Calculated properties

Task: estimate the WC result for the (110) face of SrV<sub>2</sub>O<sub>6</sub> [No. 12] (13.4 Å film).
Answer: IP 6.59 eV

Task: estimate the PET-OMat-S (machine-learned potential) result for VCr<sub>2</sub>Mn [No. 139].
Answer: heat of formation -0.11 eV atom⁻¹

Q: What does hybrid DFT (HSE06) give for the (100) face of BaCaCdPAs [No. 36] (8.7 Å film)?
A: The conduction band minimum below the vacuum level is 2.66 eV.

Task: estimate the r²SCAN+D3(BJ) result for a gallium-on-rhenium substitution (Ga<sub>Re</sub>) (next to 4 S and 2 Se) in MoReS<sub>3</sub>Se [No. 25] (1 in 4).
Answer: unit-cell edge length a 3.311 Å, lattice constant b 12.22 Å, cell parameter along the c axis 5.549 Å, ⟨d⟩ from the doped site to its 6 NNs 2.469 Å and relative change in mean atomic volume 2.329 %

Q: What does r²SCAN+SOC give for an aluminum-on-tin substitution (Al<sub>Sn</sub>) (6-fold site) in PdNiAu<sub>2</sub>Sn<sub>4</sub> [No. 10] (1 in 16) (remark: doubtful: it includes the strain energy of another functional's geometry)?
A: The energy of substitution is -0.27 eV.

Q: What does optB88-vdW give for the (10-10) face of Sc<sub>4</sub>RhPd<sub>2</sub>Ag [No. 166] (6.7 Å film)?
A: The workfunction is 3.53 eV.

Q: What does vdW-DF-cx give for Zn substituting for Co (site 1 of 2) in LaYCo2 [C2] (1 in 14)?
A: The near-Fermi-level density of states (DOS, window half-width ≈ 0.4 eV) is 1.217 states/eV per atom.

Q: What does DFT (PBEsol) give for the (11-20) face of CdTiTeO<sub>6</sub> [No. 149] (7.7 Å film)?
A: The calculated VBM–CBM gap is 1.77 eV.